Calculations on the (110) Cu2RuSc8 surface (space group C2/m, No. 12) (d_slab = 4.5 Å) with HSE06 yield a calculated band gap of 0.00 eV.
With vdW-DF3-opt1, we obtain for the (110) calcium silicon nitride surface (space group I-42d, No. 122) (d_slab = 9.2 Å) a calculated band gap of 2.62 eV. Experiment gives bulk CaSiN2 (orthorhombic, Pbca) an optical gap of 4.16 eV (powder, diffuse reflection spectrum).
With HSE06, we obtain for a (100) film of Ni3Fe7 (~13 Å slab cut parallel to the {110} planes of the cubic parent structure) a calculated band gap of 0.00 eV.
With PBEsol, we obtain for the (110) surface of IrIn2 (space group Fm-3m) (8.9 Å film) a calculated band gap of 0.00 eV.
Calculations on the (101) surface of Ti2TaNi2Al5 (space group P4/mbm) (3.6 Å film) with PBEsol+DMFT yield a calculated band gap of 0.00 eV.
With HSEsol, we obtain for the (110) ZnCaBaAs2 surface (space group Cmc21, No. 36) (d_slab = 4.2 Å) a calculated band gap of 1.79 eV.
With HSE06, we obtain for Ti2NAs (space group R3m, No. 160) a calculated band gap of 0.00 eV.
With HSE06, we obtain for the (010) NiPdTe surface (space group Pnma, No. 62) (d_slab = 3.7 Å) a calculated band gap of 0.49 eV.
With HSE06, we obtain for Li2Cs2SeS (space group P-1, No. 2) a calculated band gap of 2.97 eV.
Calculations on GaPtBa2 (space group R3m, No. 160) with HSE06 yield a calculated band gap of 0.00 eV.
With HSE06, we obtain for Pt8Ba4As3P (space group C222, No. 21) a calculated band gap of 0.00 eV.
Calculations on the (10-10) Cu2NiSr surface (space group R-3m, No. 166) (d_slab = 7.1 Å) with r2SCAN yield a calculated band gap of 0.00 eV.